Simulation summary

IrCu3 (Pnma), (010) surface, slab: large | r2SCAN meta-GGA | sulfur adsorption energy calculated with the r²SCAN functional: -1.92 eV
MgCu2 (Fd-3m) | r2SCAN meta-GGA | sulfur adsorption energy calculated with the r²SCAN functional: -2.317 eV
PdNi2Hf2 (I4/mmm), slab: large | r2SCAN meta-GGA (remark: −4.01 eV on another face) | sulfur adsorption energy calculated with the r²SCAN functional: -3.16 eV
AlCu4 (P2_13) | r2SCAN meta-GGA | sulfur adsorption energy calculated with the r²SCAN functional: -1.939 eV